With hybrid DFT (HSE06), we obtain for NiTa$_{2}$Se$_{6}$ [C2/m, No. 12] (under an applied pressure of 1 GPa) a density of states within about 0.2 eV of the Fermi level of 0.140 states/eV per atom.
Calculations on Ru$_{3}$ZnGe$_{2}$ [P4/mmm, No. 123] (under an applied pressure of 9 GPa) with DFT (LDA) yield a density of states within about 0.2 eV of the Fermi level of 0.701 states/eV per atom.
Calculations on BaCa2Al [Cmcm] with SCAN yield a density of states within about 0.2 eV of the Fermi level of 0.952 states/eV per atom.
Calculations on La$_{2}$Au$_{4}$Zn$_{2}$AlGa [C222, No. 21] (+3.6% [100]/[010] shear strain) with HSEsol (remark: doubtful: the k-mesh, or the interpolation on it, may be too coarse) yield a density of states within about 0.2 eV of the Fermi level of 0.523 states/eV per atom.